Calculated properties

When tetragonal MgCdSe₂ (space group P4̄m2) is calculated with r²SCANh, the calculated bandgap is 2.6 eV. We ran HSEsol on monoclinic Ag₂Al₂Te₃Se (space group C2) and found that its calculated bandgap is 2.0 eV. We ran DFT-r2SCAN on cubic MgCr₂Se₄ (space group Fd3̄m) and found that its calculated bandgap is 1.2 eV. We ran DFT-HSE06 on orthorhombic Hg₂CdSe₂S (space group Cmc2₁) and found that its calculated bandgap is 0.6 eV.